Simulation summary

Within DFT (PBEsol), the band of the O-H stretch of hydrogen-bonded OH2 bonded to Ga (the 5th highest in wavenumber of 5 such; one mode per cell) on GaN(0001) with 0.75 ML OH and 0.25 ML H₂O on the top-layer Ga atoms (supercell cross-section 1.0 nm²) (remark: not checked against measurements; the slab has an unscreened polarization field; rough, from few k-points) is found to have an in-plane IR intensity per cell (x + y) of 6000 km/mol.